Computed values

With DFT (PBEsol), we obtain for Al₅Ni₃ [No. 123] a bulk modulus B of 142 GPa. With DFT (r2SCAN), we obtain for ordered Cd₀.₅Zn₀.₅Te [No. 8] a bulk modulus B of 45 GPa. With DFT (PBE), we obtain for ordered Zr₀.₅Ti₀.₅O₂(001) [No. 88] (5.2 Å thick layer) a CBM depth below vacuum of 4.1 eV. Calculations on a Bi_Te center (next to 6 Ge) in Ge₂As₂Te₅ [No. 164] (1 of 20 replaced) with rev-vdW-DF2 (remark: doubtful) yield a unit cell dimension c of 16.62 Å and a change in average atomic volume of -0.813 %. With r²SCAN+D3(BJ), we obtain for ordered BiSbS₁.₅Te₀.₂₅Se₁.₂₅ [No. 6] an orientationally averaged effective hole mass (harmonic average) of 0.471 m_0 and a mixing enthalpy with respect to R3m Bi₂Sb₂S₃Te₃ and R3m Bi₂Sb₂S₃Se₃ of 6.134 meV atom⁻¹. Calculations on a V_Ga⁰ center (site 2 of 3) in ordered In₀.₄Ga₀.₆Sb [No. 1] (30-atom supercell) with DFT (r2SCAN) yield a calculated HOMO-LUMO energy gap ΔEHL of 0.000 eV. With DFT (PBE), we obtain for In6As2Sb3P [Cm] a volume of 27 Å³ per atom. With MACE-MPA-0 (machine-learned potential), we obtain for a V_Ga⁰ center in wurtzite gallium mononitride (supercell size: 36 atoms, chemical potential limit: Ga-rich) a ΔEf of 5.9 eV.